First-principles data

otherwise H-covered Si(110), reaction Cl* + H* → HCl(g) (recombinative desorption) at two top atoms that face each other across a trough (Si-Cl and Si-H), 1.25 nm² cell by rev-vdW-DF2//r²SCAN+rVV10 (remark: not checked against measurements) -> net reaction energy to the desorbed, separated products 3.07 eV, ΔEr to the adsorbed product state, prior to desorption 2.83 eV, energy needed to release the adsorbed product into the gas phase 0.24 eV
Si3N4 capped with SiO2, Si atom (bonded to 4 N at 1.66 to 1.74 Å; 3.1 Å from the defect's centre; 6.8 Å into the amorphous Si3N4 from the other interface) at an N vacancy (charge -3; 4.6 Å into the amorphous Si3N4 from the interface) in a stack by r²SCAN ΔSCF on HSE06 geometries (remark: atoms' shifts narrowly missed their lab check; one small model of the interface; atoms move off their sites; the frozen core made Si's shifts 12% too large in test molecules) -> ΔBE(Si 2p) vs. the interior mean of defect-free amorphous Si3N4 -2.44 eV
step in which adsorbed CHCHCHCHCC and adsorbed O react to give adsorbed CCHCHCHCC and adsorbed OH on Rh(100) by optB88-vdW//rev-vdW-DF2 (remark: not checked against measurements) -> ΔE_rxn (species adsorbed separately) -0.13 eV
amorphous indium gallium zinc oxide with an atomic ratio of In:Ga:Zn = 3:1:1, O atom (bonded to 3 In at 2.06 to 2.17 Å), defect-free quenched configuration #7 by LAK on r²SCAN geometries (remark: such values missed their lab check; a learned potential made the glass) -> ¹⁷O C_Q 2.85 MHz
Zr in place of one Al atom 4.2 Å below the Al/Ru-terminated RuAl(110) surface by RPBE on rescaled rev-vdW-DF2 geometries (remark: the same calculation in rev-vdW-DF2 missed its lab check on pure metals) -> energy to replace one aluminum atom with zirconium using the elemental solids as reservoirs -0.03 eV
surface step Si3H8* → SiH3SiH2* + SiH3* on Si-terminated tetragonal WSi2(112) with a preadsorbed N(CH3)2 coverage of 4.0 nm⁻², 1.24 nm² surface supercell by rev-vdW-DF2 (remark: this method missed its lab check on clean surfaces' barriers) -> ETS − EIS, with the adsorbed reactant as initial state 1.75 eV, reverse activation barrier from the separately adsorbed products 2.35 eV, TS energy vs. gas-phase reactant 1.32 eV, transition-state energy relative to that on the clean surface, both referenced to the gas phase 1.36 eV
low quartz (SiO2), Re on the Si site, charge +1, spin 1, about C2 symmetry, nucleus: O with 1 Si at 1.66 Å and 1 Re at 1.83 Å, 1.83 Å from the atom with the most spin, mean of 2 alike by HSE06 -> principal component of A(¹⁷O) with the smallest absolute value 8.57 MHz, ¹⁷O A-tensor eigenvalue of intermediate magnitude -10.6 MHz, largest-magnitude principal value of the ¹⁷O hyperfine tensor -16.7 MHz, A_iso^core(¹⁷O) 9.92 MHz
AlAs (F-43m) with C on 6.25% of the As sites (1.4×10²¹ cm⁻³), periodic array of neutral dopants, at the undoped r2SCAN lattice, no spin-orbit coupling by HSE06 on r²SCAN geometries (remark: not checked against measurements) -> energy shift on doping of the lowest component of the split conduction band minimum -0.013 eV, spectral weight of the lowest level of the split conduction band edge 66 %, shift of the second-lowest split CBM level upon doping 0.126 eV, spectral weight of the first excited sublevel of the split conduction band minimum (CBM) 24 %, doping-induced shift of the third-lowest sublevel of the split conduction band edge 0.659 eV, spectral weight of the third-lowest CBM-derived level 9 %
(2×2) phase of fcc-site O on Ir(111) at 1/4 ML coverage, Nb atom (bonded to 5 Cl, and to O of the surface) of intact adsorbed NbCl5, adsorbed at an areal density of 0.98/nm² by RPBE ΔSCF on r²SCAN+rVV10 geometries (remark: not checked against measurements; partly dissociated, with a bond stretched by over 18%; at best metastable, as a reacted form is lower; a bond of the surface opens; less sure for a transition metal in a compound) -> work-function-corrected Nb 3d5/2 binding energy shift vs. Nb with 5 bonded Cl neighbours in NbCl5 vapour (Φ of the adsorbate-free surface added) -3.55 eV
bare Ta(110), Si atom (in ClH2Si; bonded to 2 H and Cl, and to 3 Ta of the surface) of the adsorbed product of the step SiH2Cl2 → SiH2Cl* + Cl*, coverage 0.81 per nm² by r²SCAN ΔSCF on r²SCAN+rVV10 geometries (remark: its lab check passed, but had no case like this; the product may have lower forms) -> Si 2p3/2 core-level binding energy relative to EF (calibrated against one experimental peak) 100.08 eV
wz-GaN:Zn,Ti with 16.7% Zn and 16.7% Ti as percentages of all cation sites, (0001) layer, -2% biaxial strain, one quasi-random Ga32Zn8Ti8N48 structure, lowest polarization-inversion path found with no constraint on the path, 48 formula units by HSE06 on r²SCAN+rVV10 geometries -> calculated band gap (at the transition state) 2.3 eV
cubic In2O3, Tc on the In site, charge +2, spin 1, on the In site with 6 O at a mean 2.19 Å, about C2 symmetry, nucleus: In with 6 O at 2.15 to 2.34 Å, 3.4 Å from the atom with the most spin, mean of 2 alike by r²SCAN on HSE06 geometries -> quadrupolar coupling constant CQ of ¹¹⁵In 187 MHz, atomic spin population (Voronoi partitioning) 0.008 electrons